Simulation summary

The (10-10) surface plane of ScZr2Zn6 (No. 191) (12.8-Å-thick slab) was studied in DFT-LDA (remark: doubtful: it includes the strain energy of another functional's geometry), where its surface formation energy equals 1.99 J m⁻².

Within DFT-LDA, Nb2CoIr5 (I4/mmm) is found to have a density of states within about 0.4 eV of the Fermi energy of 0.572 states/eV per atom.

Within hybrid DFT (HSE06), an Au_{W} center in orthorhombic WP2 (1-in-12 replacement) is found to have a substitutional energy of 3.89 eV.

La2GaTe (R-3m) was studied in DFT (r2SCAN), where its ΔHf equals -1.19 eV atom⁻¹.

Within DFT (PBEsol), W3RuIr2 (P4/mmm) is found to have a cell volume per atom of 14.7 Å^3/atom.

Within hybrid DFT (HSE06), a Hg_{In} center in Ag2In2SeTe3 (No. 5) (1-in-8 replacement) is found to have a computed largest gap near EF of 0.864 eV and a computed E_LUMO − E_HOMO of 0.000 eV.

Zr4Ta2C5 (C2/m) was studied in SCAN, where its density of states within about 0.4 eV of the Fermi energy equals 0.274 states/eV per atom.

Within DFT (PBEsol), the (100) surface of Rb2VF2Br4 (I4/mmm) (11.2 Å film) is found to have an electron affinity (EA) of 5.55 eV.